Computed values

Calculations on Mg-decorated Σ11 (113)[1$\bar{1}$0] STGB of FCC Cu (Cu-site substitution, solute areal density 1.18 nm⁻²) with r2SCAN yield a shortest magnesium-copper distance of 2.59 Å, a Bader charge q$_B$ of the Mg impurity of 1.59 e and an expansion normal to the boundary relative to the clean boundary of 0.05 Å.